* Ti3SiO8 (C2/m), under biaxial strain of +2% in the (001) plane: DFT-PBEsol strain energy 8.384 meV atom⁻¹, average of the two in-plane principal stresses (tension taken as positive) 7.170 GPa
* BaLaAlO4 (I4mm): DFT-PBEsol C13 104.2 GPa, C33 233.8 GPa, C44 63.33 GPa, νH 0.291, longitudinal wave speed cL in a polycrystal 6.094 km/s, polycrystalline shear wave velocity 3.310 km/s
* TiNbO4 (Cmmm), uniaxial strain ε = +2% along [001]: DFT-PBE average DOS within approximately ±0.2 eV of the Fermi level 0.653 states/eV per atom, strain energy 3.605 meV atom⁻¹, uniaxial stress σ (positive in tension) 5.106 GPa
* ThFe4Al8 (I4/mmm): DFT (r2SCAN) (remark: doubtful) compression modulus 117 GPa
* Sn5CdO6 (Pmm2): PBE+D3(BJ) a 3.855 Å, b-axis length 11.40 Å, unit cell dimension c 4.671 Å, density ρ 6.486 g cm⁻³, mean nearest-neighbor separation 2.194 Å, minimum first-shell coordination distance d_min of Cd 2.246 Å
* S (P3221), uniaxial strain ε = +1.5% along [1-100]: PBE+D3(BJ) strain energy -0.036 meV atom⁻¹, uniaxial stress σ (positive in tension) 0.130 GPa
* TiO2 (P3221), +1.6% biaxial strain in the (0001) plane, other dimensions held: DFT-PBEsol lowest Γ-point phonon frequency excluding acoustic modes (imaginary reported as negative) 73.80 cm^-1
* Sn4Ge4SeTe7 (Cm), under biaxial strain of -2.25% in the (100) plane: DFT-PBEsol (remark: doubtful: the gap is so narrow that the bands may be crossed or inverted) calculated lowest direct band-gap energy E_dir 0.232 eV